The (10-10) surface of RhSn (P63/mmc) (10.1 Å film) was studied in PBEsol+DMFT, where its largest screened d-shell local moment in the paramagnetic phase equals 0.000 Bohr magnetons, its largest instantaneous d-shell magnetic moment equals 1.129 Bohr magnetons and its quasiparticle mass renormalization equals 1.069.
Within PBEsol+DMFT, tin substituting for silicon in Mn<sub>5</sub>Si<sub>3</sub> (P6<sub>3</sub>/mcm, No. 193) (1-in-12 replacement) is found to have a largest screened d-shell local moment in the paramagnetic phase of 3.004 Bohr magnetons and a largest instantaneous d-shell magnetic moment of 3.286 Bohr magnetons.
Mg<sub>2</sub>Sc<sub>3</sub>MnS<sub>8</sub> (R-3m, No. 166) was studied in PBEsol+DMFT, where its largest screened d-shell local moment in the paramagnetic phase equals 3.913 Bohr magnetons and its largest instantaneous d-shell magnetic moment equals 4.044 Bohr magnetons.
Within PBEsol+DMFT, the (100) surface plane of ErTiSi (P4/nmm, No. 129) (4.0 Å thick film) is found to have a largest screened d-shell local moment in the paramagnetic phase of 0.599 Bohr magnetons, a largest instantaneous d-shell magnetic moment of 1.732 Bohr magnetons and a quasiparticle mass renormalization of 1.367.
Within PBEsol+DMFT, a 2D form of NiCuC<sub>4</sub>N<sub>4</sub> is found to have a largest screened d-shell local moment in the paramagnetic phase of 0.666 Bohr magnetons and a largest instantaneous d-shell magnetic moment of 0.854 Bohr magnetons.
Iodine substituting for tellurium in VPt<sub>2</sub>Se<sub>4</sub>Te<sub>2</sub> (C2/m, No. 12) (1-in-6 replacement) was studied in PBEsol+DMFT, where its largest screened d-shell local moment in the paramagnetic phase equals 2.310 Bohr magnetons and its largest instantaneous d-shell magnetic moment equals 2.652 Bohr magnetons.
Within PBEsol+DMFT, the (11-20) surface plane of MoGeO<sub>2</sub> (R-3m, No. 166) (5.6 Å thick film) is found to have a largest screened d-shell local moment in the paramagnetic phase of 0.065 Bohr magnetons, a largest instantaneous d-shell magnetic moment of 1.600 Bohr magnetons and a quasiparticle mass renormalization of 1.059.
Chromium substituting for scandium in rocksalt scandium monosulfide (1-in-16 replacement) was studied in PBEsol+DMFT, where its largest screened d-shell local moment in the paramagnetic phase equals 4.602 Bohr magnetons and its largest instantaneous d-shell magnetic moment equals 4.648 Bohr magnetons.
Within PBEsol+DMFT, CrMoPt<sub>6</sub> (P-6m2, No. 187) is found to have a largest screened d-shell local moment in the paramagnetic phase of 3.715 Bohr magnetons and a largest instantaneous d-shell magnetic moment of 3.920 Bohr magnetons.
Ni3CuS8 (R-3) was studied in PBEsol+DMFT, where its largest screened d-shell local moment in the paramagnetic phase equals 0.427 Bohr magnetons and its largest instantaneous d-shell magnetic moment equals 1.141 Bohr magnetons.
Within PBEsol+DMFT, Mn<sub>3</sub>CoNi<sub>4</sub>Al<sub>8</sub> (I4/mmm, No. 139) is found to have a largest screened d-shell local moment in the paramagnetic phase of 1.785 Bohr magnetons, a largest instantaneous d-shell magnetic moment of 2.497 Bohr magnetons and a quasiparticle mass renormalization of 3.513.
CoC (Fm-3m) was studied in PBEsol+DMFT, where its largest screened d-shell local moment in the paramagnetic phase equals 0.141 Bohr magnetons, its largest instantaneous d-shell magnetic moment equals 1.406 Bohr magnetons and its quasiparticle mass renormalization equals 1.250.
ZrRuSb (F-43m) was studied in PBEsol+DMFT, where its largest screened d-shell local moment in the paramagnetic phase equals 0.134 Bohr magnetons and its largest instantaneous d-shell magnetic moment equals 1.454 Bohr magnetons.
Within PBEsol+DMFT, VInF<sub>3</sub> (C2/m, No. 12) is found to have a largest screened d-shell local moment in the paramagnetic phase of 2.943 Bohr magnetons and a largest instantaneous d-shell magnetic moment of 2.996 Bohr magnetons.
Rh substituting for Mg in antifluorite Mg2Ge (Fm-3m) (6.25% Rh) was studied in PBEsol+DMFT, where its largest screened d-shell local moment in the paramagnetic phase equals 0.133 Bohr magnetons and its largest instantaneous d-shell magnetic moment equals 1.131 Bohr magnetons.
La2CoIn (Cmcm) was studied in PBEsol+DMFT, where its largest screened d-shell local moment in the paramagnetic phase equals 0.095 Bohr magnetons, its largest instantaneous d-shell magnetic moment equals 1.402 Bohr magnetons and its quasiparticle mass renormalization equals 1.079.